Simulation summary

r2SCAN meta-GGA run on ordered Ga0.75Al0.25N in Cm, monoclinic (remark: doubtful: it includes the strain energy of another functional's geometry) finished: total energy minus that of the Pm configuration in which 38% of pairs are unlike = 0.622 meV/atom